When the InCu3Au4Sn4(100) surface [C2/m] (13.2 Å film) is calculated with HSE, the calculated Eg is 0.00 eV.